First-principles data

GdFe<sub>2</sub>B<sub>2</sub> (I4/mmm) | r²SCAN | shear modulus: 77.0 GPa | E: 195 GPa | Poisson coefficient: 0.27 | D<sub>calc</sub>: 7.85 g/cm3 | bulk modulus B: 134 GPa | elastic anisotropy (universal index): 2.5
SrSeO<sub>3</sub> (P2<sub>1</sub>/c) | r²SCAN | shear modulus: 27.1 GPa | E: 69.3 GPa | Poisson coefficient: 0.28 | D<sub>calc</sub>: 4.45 g/cm3 | bulk modulus B: 49.5 GPa | elastic anisotropy (universal index): 1.5
Ba2Si5N8 (Pmn21) | r²SCAN | shear modulus: 109 GPa | E: 270 GPa | Poisson coefficient: 0.24 | D<sub>calc</sub>: 4.63 g/cm3 | bulk modulus B: 174 GPa | elastic anisotropy (universal index): 0.12
La<sub>2</sub>ZnNiO<sub>6</sub> (R-3) | r²SCAN+U | shear modulus: 61.8 GPa | E: 166 GPa | Poisson coefficient: 0.34 | D<sub>calc</sub>: 7.19 g/cm3 | bulk modulus B: 175 GPa | elastic anisotropy (universal index): 0.83